Simulation summary

1. GaP(100) covered by Pt₃Pb: r2SCAN areal energy density of the interface -0.44 J/m^2